First-principles data

Q: What does DFT (r2SCAN) give for PdSe (P4₂/m, no. 84) (at 600 K)?
A: The κ_L along a is 4.7 W/mK, the κ_L along b is 4.7 W/mK and the κ_L along c is 3.4 W/mK.